BuPO3H2 adsorbed on Ru(0001), with a quarter layer of O in hcp hollows (2×2), coverage 0.57 per nm², intact; vdW-DF2; shortest bond from adsorbate O to surface Ru 2.17 Å